DFT results

Compound; Case; Functional; Remark; Result
amorphous SiO2; one NH3 molecule, at one cell's bottleneck, in a ring of 9 Si and 9 O atoms, centred 2.48 Å from the nearest atom of the undisturbed glass, closest contact H to O 2.27 Å; r²SCAN+rVV10; "not checked against measurements; a learned potential made the glass"; "barrier to permeation (highest point of the easiest path through the glass, relative to the free gas) -0.05 eV; barrier to diffusion (highest point of the easiest path through the glass, relative to the lowest site) 0.76 eV; zero-point correction to the barrier to permeation 0.07 eV"
Si27C18O45H54 model of organosilicate glass (SiCOH) with a methyl-to-silicon ratio of 2:3; one Ar atom, at one supercell's bottleneck, with a closest Ar–H contact of 2.66 Å and its centre 1.14 Å from the nearest atom of the empty host; PBE0-D3(BJ) on r²SCAN+rVV10 geometries; "not checked against measurements; the glass is a bond-switching model"; "barrier to permeation (highest point of the easiest path through the glass, relative to the free gas) 0.71 eV; barrier to diffusion (highest point of the easiest path through the glass, relative to the lowest site) 0.83 eV"
amorphous SiOCN with 11 at.% H (Si40O40N18C10H14 model); one HCl molecule, at one cell's bottleneck, in a ring of 9 Si, 2 C, 4 N and 3 O atoms, centred 1.8 Å from the nearest atom of the undisturbed glass, closest contact H to H 1.91 Å; rev-vdW-DF2 on r²SCAN+rVV10 geometries; "not checked against measurements; the glass is a bond-switching model; for the intact gas, which may also react with the glass"; "barrier to permeation (highest point of the easiest path through the glass, relative to the free gas) 1.15 eV; barrier to diffusion (highest point of the easiest path through the glass, relative to the lowest site) 1.71 eV"
organosilicate glass (SiCOH) with CH2 as a quarter of its bridges (modelled as Si32C16O48H32); one HF molecule, at one cell's bottleneck, in a ring of 9 Si, 1 C and 8 O atoms, centred 2.17 Å from the nearest atom of the undisturbed glass, closest contact H to O 1.57 Å; r²SCAN on r²SCAN+rVV10 geometries; "not checked against measurements; the glass is a bond-switching model"; "barrier to permeation (highest point of the easiest path through the glass, relative to the free gas) 0.11 eV; barrier to diffusion (highest point of the easiest path through the glass, relative to the lowest site) 0.55 eV"
hydrogenated a-C containing 36 atom % H (C96H54 supercell); one Xe atom; PBE0-D3(BJ) on r²SCAN+rVV10 geometries; "not checked against measurements; the glass is a bond-switching model; in some cells the gas is partly an ion, which semilocal DFT favours"; "barrier to permeation (highest point of the easiest path through the glass, relative to the free gas, median over 5 cells) 4.03 eV; barrier to diffusion (highest point of the easiest path through the glass, relative to the lowest site, median over 5 cells) 3.95 eV"
amorphous SiC:H dielectric whose H atomic fraction is 42% (represented by Si40C44H60); one He atom, bottleneck of one cell, ring atoms: 12 Si and 12 C, center to nearest atom of unperturbed glass: 1.6 Å, shortest contact: 1.82 Å for He–H; r²SCAN+rVV10; "not checked against measurements; the glass is a bond-switching model"; "barrier to permeation (highest point of the easiest path through the glass, relative to the free gas) 0.63 eV; barrier to diffusion (highest point of the easiest path through the glass, relative to the lowest site) 0.60 eV; zero-point correction to the barrier to permeation 0.06 eV"
amorphous SiBCN with 8 at.% H (Si28B24N54C8H10 model); one HF molecule, at one supercell's bottleneck, with a closest H–N contact of 2.08 Å and its centre 2.05 Å from the nearest atom of the empty host; rev-vdW-DF2 on r²SCAN+rVV10 geometries; "not checked against measurements; the glass is a bond-switching model; for the intact gas, which may also react with the glass; the gas reacts beyond the saddle"; "barrier to permeation (highest point of the easiest path through the glass, relative to the free gas) 0.05 eV; barrier to diffusion (highest point of the easiest path through the glass, relative to the lowest site) 0.75 eV"
a-Si2N2O; one Ne atom; rev-vdW-DF2 on r²SCAN+rVV10 geometries; "not checked against measurements; a learned potential made the glass"; "barrier to permeation (highest point of the easiest path through the glass, relative to the free gas, median over 5 cells) 1.92 eV; barrier to diffusion (highest point of the easiest path through the glass, relative to the lowest site, median over 5 cells) 1.79 eV"
hydrogenated amorphous silicon carbon nitride (SiCN:H) with 21 at.% H (model composition Si46N32C26H28); one N2 molecule, at one supercell's bottleneck, with a closest N–H contact of 1.93 Å and its centre 1.21 Å from the nearest atom of the empty host; r²SCAN+rVV10; "not checked against measurements; the glass is a bond-switching model; for the intact gas, which may also react with the glass; the gas only turns or shifts at the saddle; the gas is partly an ion, which semilocal DFT favours"; "barrier to permeation (highest point of the easiest path through the glass, relative to the free gas) 4.41 eV; barrier to diffusion (highest point of the easiest path through the glass, relative to the lowest site) 4.66 eV; zero-point correction to the barrier to permeation 0.08 eV"
methyl-terminated OSG (SiCOH) with Me/Si = 1.0 (Si22C22O33H66 cell); one He atom; rev-vdW-DF2 on r²SCAN+rVV10 geometries; "not checked against measurements; the glass is a bond-switching model; in some cells the top is approximate, as no saddle converged"; "barrier to permeation (highest point of the easiest path through the glass, relative to the free gas, median over 5 cells) 0.20 eV; barrier to diffusion (highest point of the easiest path through the glass, relative to the lowest site, median over 5 cells) 0.25 eV"
OSG network (SiCOH) of composition Si30C10O55H30 with a third as many CH3 groups as silicon atoms; one H2 molecule, bottleneck geometry for a single cell: centre to nearest atom of the empty glass 2.11 Å, shortest guest–glass separation H···H 2.25 Å; rev-vdW-DF2 on r²SCAN+rVV10 geometries; "not checked against measurements; the glass is a bond-switching model; the top is approximate, as no saddle converged"; "barrier to permeation (highest point of the easiest path through the glass, relative to the free gas) 0.17 eV; barrier to diffusion (highest point of the easiest path through the glass, relative to the lowest site) 0.30 eV"
a-HfO2; one N2 molecule, at one supercell's bottleneck, with a closest N–O contact of 1.74 Å and its centre 1.68 Å from the nearest atom of the empty host; r²SCAN+rVV10; "not checked against measurements; a learned potential made the glass; for the intact gas, which may also react with the glass; the gas reacts beyond the saddle; the gas is partly an ion, which semilocal DFT favours; a lower path may be missing"; "barrier to permeation (highest point of the easiest path through the glass, relative to the free gas) 4.83 eV; barrier to diffusion (highest point of the easiest path through the glass, relative to the lowest site) 4.35 eV; zero-point correction to the barrier to permeation 0.08 eV"
amorphous silicon oxycarbide with 9% C and no H (modelled as Si42C10O64); one Kr atom, at one cell's bottleneck, in a ring of 10 Si, 1 C and 9 O atoms, centred 2.31 Å from the nearest atom of the undisturbed glass, closest contact Kr to O 2.62 Å; PBE0-D3(BJ) on r²SCAN+rVV10 geometries; "not checked against measurements; the glass is a bond-switching model"; "barrier to permeation (highest point of the easiest path through the glass, relative to the free gas) 1.30 eV; barrier to diffusion (highest point of the easiest path through the glass, relative to the lowest site) 1.65 eV"
amorphous SiO2 containing one OH for every six silicon atoms (simulated as Si36O75H6); one HCl molecule, at the bottleneck of one simulation cell, within a ring of 10 Si and 10 O, centered 2.24 Å from the nearest atom of the unperturbed glass, shortest contact H···O 2.12 Å; r²SCAN on r²SCAN+rVV10 geometries; "not checked against measurements; the glass is a bond-switching model"; "barrier to permeation (highest point of the easiest path through the glass, relative to the free gas) 0.73 eV; barrier to diffusion (highest point of the easiest path through the glass, relative to the lowest site) 0.97 eV"
a-Si4O5N2; one NH3 molecule; PBE0-D3(BJ) on r²SCAN+rVV10 geometries; "not checked against measurements; a learned potential made the glass; in some cells a lower path may be missing, or one of the path's saddles is unconfirmed, so the barrier may be too low"; "barrier to permeation (highest point of the easiest path through the glass, relative to the free gas, median over 5 cells) 0.94 eV; barrier to diffusion (highest point of the easiest path through the glass, relative to the lowest site, median over 5 cells) 2.03 eV"
hydrogenated amorphous silicon carbon nitride (SiCN:H) with 39 at.% H (model composition Si36N22C28H54); one Kr atom, at one supercell's bottleneck, with a closest Kr–H contact of 2.72 Å and its centre 1.69 Å from the nearest atom of the empty host; rev-vdW-DF2 on r²SCAN+rVV10 geometries; "not checked against measurements; the glass is a bond-switching model"; "barrier to permeation (highest point of the easiest path through the glass, relative to the free gas) 0.33 eV; barrier to diffusion (highest point of the easiest path through the glass, relative to the lowest site) 0.63 eV"
a-SiN:H ([H] = 20 at.%, cell composition Si44N62H26); one Kr atom, bottleneck of one cell, ring atoms: 8 Si and 8 N, center to nearest atom of unperturbed glass: 1.32 Å, shortest contact: 2.33 Å for Kr–H; r²SCAN on r²SCAN+rVV10 geometries; "not checked against measurements; the glass is a bond-switching model"; "barrier to permeation (highest point of the easiest path through the glass, relative to the free gas) 3.97 eV; barrier to diffusion (highest point of the easiest path through the glass, relative to the lowest site) 3.18 eV"
PSG with a 1:8 P:Si atomic ratio (modeled as Si32P4O74); one HCl molecule; r²SCAN on r²SCAN+rVV10 geometries; "not checked against measurements; the glass is a bond-switching model; for the intact gas, which may also react with the glass; in some cells a lower path may be missing"; "barrier to permeation (highest point of the easiest path through the glass, relative to the free gas, median over 5 cells) 1.39 eV; barrier to diffusion (highest point of the easiest path through the glass, relative to the lowest site, median over 5 cells) 1.59 eV"